Calculated properties

We ran BEEF-vdW on triclinic Sn2AuPdNi8 in P-1 and found that its density of electronic states g(E) within roughly 0.4 eV on either side of the Fermi level is 1.318 states/eV per atom.

When F substituting for O (F_O) (site 2 of 4) in JBW zeolite silica (1 of 24 replaced) is calculated with r²SCAN (remark: doubtful: the cell's symmetry or starting geometry may have kept it from a lower structure), the largest local spin magnetic moment μ_spin is 0.138 Bohr magnetons.

When monoclinic CuNaRbSb in P2_1/m is calculated with HSE, the hole effective mass m_h* harmonically averaged over directions is 0.388 m0.

When a neutral Ca vacancy (V_Ca) in monoclinic AgLaCaSe3 in P2_1/m (24 atoms per supercell) is calculated with SCAN+rVV10, the theoretical largest spacing between adjacent energy levels near the Fermi level is 1.217 eV and the theoretical occupied-unoccupied gap is 0.000 eV.

We ran r²SCAN on the (110) surface of TiNb4Mo5 in P4/mmm (9.0 Å film) and found that its E_surf is 2.59 J m-2.

We ran GGA-PBEsol on W substituting for Cr (W_Cr) in cubic Cr3Ge in Pm-3n (1 of 24 replaced) and found that its density of electronic states g(E) within roughly 0.4 eV on either side of the Fermi level is 0.744 states/eV per atom.

When the (001) tetragonal cadmium diarsenide surface in P4_12_12 (thickness t = 15.4 Å) is calculated with HISS, the electron affinity χ is 3.12 eV.

We ran GGA-PBEsol on a thin film exposing the (100) face of Ga3Mn2Ti (approximately 8 Å in thickness, {110}-oriented in the parent tetragonal frame, aluminum in place of the outermost gallium) and found that its density of electronic states g(E) within roughly 0.2 eV on either side of the Fermi level is 0.633 states/eV per atom, its spin polarization near the Fermi level is -5.67 % and its largest local spin magnetic moment μ_spin is 2.702 Bohr magnetons.

When orthorhombic Sn2Ca3SrO8 in Amm2 is calculated with SevenNet-l3i5 (machine-learned potential), the ΔH_f is -2.34 eV per atom.

When the (010) monoclinic Al2GaP2Sb surface in Cm (thickness t = 4.0 Å) is calculated with optB86b-vdW (remark: doubtful: it includes the strain energy of another functional's geometry), the E_surf is 0.71 J m-2.

When the (100) tetragonal Al2Au2Y surface in I4/mmm (thickness t = 10.2 Å) is calculated with r²SCAN, the workfunction is 4.35 eV.

When rhombohedral HgCd6S5Se2 in R3m is calculated with HSE, the unit-cell edge length a is 4.217 Å and the lattice parameter c is 72.31 Å.